Simulation summary

We ran optB88-vdW//rev-vdW-DF2 on the bond scission of adsorbed SiHF2 that gives SiF2* and H* on molybdenum (111) (remark: the same calculation in rev-vdW-DF2 missed its lab check) and found that its forward activation barrier from the adsorbed reactant is 0.31 eV.
When an oxygen-on-phosphorus substitution (OP) in zincblende indium(III) phosphide (net charge +1 per defect, number density 1 x 10^20/cm^3, scattering by free charge carriers excluded) is calculated with HSE06 (partly with r²SCAN force constants) + T-matrix and Boltzmann transport (remark: the same calculation in r2SCAN missed its lab check on dopants that give free carriers; the defect's scattering is probably a little low; the change in the bonds probably reaches beyond the atoms calculated), the average phonon-defect relaxation rate 1/τ at 0.5 THz, force-constant change only is 0.0032 ns⁻¹, the average phonon-defect relaxation rate 1/τ at 1 THz, force-constant change only is 0.15 ns⁻¹, the average phonon-defect relaxation rate 1/τ at 1.5 THz, force-constant change only is 2.3 ns⁻¹, the average phonon-defect relaxation rate 1/τ at 2 THz, force-constant change only is 17 ns⁻¹ and the average phonon-defect relaxation rate 1/τ at 3 THz, force-constant change only is 27 ns⁻¹.
We ran transition-state theory with Eckart tunneling on PW6B95-D3(BJ)//ωB97X-D3(BJ) on the gas-phase abstraction Co(tmeda)Cl2 + H → Co(CH3N(CH3)CH2CHN(CH3)CH3)Cl2 + H2 (tmeda: tetramethylethylenediamine) (remark: not checked against measurements; spin-contaminated; part of the path wasn't followed, so the barrier may be higher) and found that its log₁₀[k∞(100 °C)/(cm³ molec⁻¹ s⁻¹)] is -13.5, its log₁₀[k∞(200 °C)/(cm³ molec⁻¹ s⁻¹)] is -12.9, its log₁₀[k∞(300 °C)/(cm³ molec⁻¹ s⁻¹)] is -12.5 and its log₁₀[k∞(400 °C)/(cm³ molec⁻¹ s⁻¹)] is -12.2.
We ran r2SCAN on interstitial molybdenum diffusion in m-hafnia (path: the lowest for long-range travel along one line, charge +2) (remark: a rival form or path lies close; the supercell may bias an open shell's anisotropy; not checked against measurements) and found that its slope of migration energy vs. tensile biaxial strain in the (001) plane is -146 meV/% and its change in migration barrier per unit tensile strain, uniaxial stress along [100] is -123 meV/%.
We ran r2SCAN on Ga-doped polar orthorhombic Hf0.5Zr0.5O2 (Pca2₁) with Ga on 6.25% of cation sites and charge-compensating vacancies on 1.56% of O sites (stress-free, one Hf15Zr15Ga2O63 SQS, most favourable unconstrained ferroelectric reversal path identified in a cell of 32 f.u.) (remark: not checked against measurements) and found that its polarisation switching barrier is 28.3 meV per formula unit.
When the reaction O-SiMe3* + H → O-SiMe2(CH2)* + H2 (hydrogen abstraction by a radical; following O-H* + SiMe3(NMe2) → O-SiMe3* + HNMe2; the grafted Si is bonded to one O of the surface) on hydroxylated α-cristobalite SiO2(101) with 4.9 single silanols per nm² (periodic surface cell, 1.63 nm²) is calculated with HSE06-D3(BJ)//r²SCAN+rVV10 (remark: not checked against measurements), the forward reaction barrier from the adsorbed state is 0.37 eV, the transition state energy with respect to the isolated reactants is 0.36 eV, the activation energy of the reverse reaction starting from the adsorbed products is 0.41 eV and the overall barrier height, largest energy difference between any state and a later, higher one, counting desorption is 0.37 eV.
We ran HSE06 on r²SCAN geometries on a Zn atom (bonded to 4 O; 3.53 Å from the defect) at interstitial H (charge -1; as H on metal; nearest metals In at 1.9 Å, In at 2.3 Å, Ga at 3.2 Å, In at 3.2 Å and In at 3.3 Å) in amorphous InGaZnO4 of low density (5.53 g/cm³) (remark: such values missed their lab check; a learned potential made the glass; usually not the lowest form at this charge) and found that its ⁶⁷Zn NQCC (C_Q) is 28.0 MHz.
When the Ti + Nb system (two neutral atoms in free space) (lowest-energy state found, zero impact parameter, as a function of c.m. collision energy) is calculated with scalar-relativistic LDA (remark: not checked against measurements), the distance of closest approach at 1 eV is 1.511 Å, the distance of closest approach at 3 eV is 1.471 Å, the distance of closest approach at 10 eV is 1.373 Å, the distance of closest approach at 30 eV is 1.224 Å, the distance of closest approach at 100 eV is 1.007 Å and the distance of closest approach at 300 eV is 0.798 Å.
We ran ωB97X-D3(BJ) on the gas-phase abstraction reaction of RhCl3 with CH3 to give RhCl2 and CH3Cl and found that its Rh Hirshfeld charge (first product) is 0.49 e, its C-Cl distance (new bond, second product) is 1.77 Å, its C-Cl Mayer BO (bond formed, product 2) is 0.97 and its net charge on C in the second product from Hirshfeld population analysis is -0.08 e.
When the reaction C3F3(g) + e⁻ → CFCCF(g) + F⁻(g) (parent molecule: trifluoropropargyl radical) is calculated with B2GP-PLYP-D3(BJ)//ωB97X-D3(BJ) (remark: not checked against measurements; a ground state's spin is unsure), the thermodynamic threshold energy at 0 K is 1.21 eV.
We ran ωB97M-V//ωB97X-D3(BJ) on the gas-phase EI fragmentation pathway AlBr2I + e⁻ → AlBr2 + I⁺ + 2e⁻ (remark: not checked against measurements) and found that its thermodynamic threshold energy at 0 K is 13.69 eV.
We ran r²SCAN+rVV10 on bis(ethylcyclopentadienyl)ruthenium adsorbed on clean Cu(111) (simulation cell cross-section 0.88 nm²) and found that its Δμ per cell on adsorption (positive for positive end outward) is 0.37 e Å, its adsorbate-induced work function shift is -0.76 eV, its ΔE_ZPE of adsorption is -0.07 eV and its entropy change on adsorption (harmonic approximation, 250 °C, 1 bar) is -170 J/(mol K).